First-principles data

1. amorphous SiO2 bearing 4.1 fluorine atoms per square nanometer, N atom (bonded to 2 C, and to Si of the surface) of intact adsorbed imidazole, coverage 0.69 per nm²: r2SCAN ΔSCF on r2SCAN+rVV10 geometries (remark: not checked against measurements; one small patch, and a learned potential made the glass; the surface is metastable, as it has a lower form) core-level N 1s binding-energy shift (relative to N bonded to 2 C in gaseous imidazole) 2.37 eV, initial-state part of the N 1s shift (relative to N bonded to 2 C in gaseous imidazole) 3.47 eV, final-state (screening) part of the N 1s shift (relative to N bonded to 2 C in gaseous imidazole) -1.10 eV